{"compound": "Hg3ZrS2Cl6", "space_group": "P-3m1", "method": "r²SCAN+rVV10", "shortest Hg–S bond length [angstrom]": 2.41, "shortest Zr–Cl bond length [angstrom]": 2.47}